Computed values

Task: estimate the ωB97X-D3(BJ) result for gaseous TiH(vinyl)3⁺ (doublet, rearranged, cation of: hydridotrivinyltitanium).
Answer: shortest Ti–C interatomic distance 1.993 Å